[rVV10] Ga₂Fe₂O₅ (P3̄m1), AFM, alternating (112̄0) planes: density of electronic states g(E) within roughly 0.4 eV on either side of the Fermi level = 0.396 states/eV per atom, maximum local spin moment = 3.474 μB, ΔE relative to the FM-initialized calculation = 75.99 meV per Fe atom
[GGA-PBEsol] Nb₅MgO₁₂ (C2): density of electronic states g(E) within roughly 0.4 eV on either side of the Fermi level = 0.248 states/eV per atom
[r²SCAN] NbTi₃Si₂ (Cmcm): density of electronic states g(E) within roughly 0.4 eV on either side of the Fermi level = 0.549 states/eV per atom
[GGA-PBEsol] Y₆AsP₄Bi (C2/m), -0.8% uniaxial deformation along [001]: density of electronic states g(E) within roughly 0.4 eV on either side of the Fermi level = 0.166 states/eV per atom, strain energy Es = 0.509 meV per atom, longitudinal stress in uniaxial tension (+) or compression (−) = -0.874 GPa
[OFR2] RhIrMn₃Se₈ (Cm), under an applied pressure of 1 GPa (remark: not the ground state): density of electronic states g(E) within roughly 0.4 eV on either side of the Fermi level = 0.329 states/eV per atom, spin polarization near EF = 36.95 %, maximum local spin moment = 4.152 μB
[rev-vdW-DF2] ordered Zr₀.₅Ti₀.₅Te₃ (P1̄): density of electronic states g(E) within roughly 0.4 eV on either side of the Fermi level = 0.357 states/eV per atom
[PBEsol+D3] C2H3HgClN (P21/m): density of electronic states g(E) within roughly 0.4 eV on either side of the Fermi level = 0.086 states/eV per atom
[r²SCAN] Nb₂FePb₃O₉ (P3̄m1), same cell size and shape as Ba₃FeNb₂O₉ (remark: doubtful): density of electronic states g(E) within roughly 0.4 eV on either side of the Fermi level = 0.150 states/eV per atom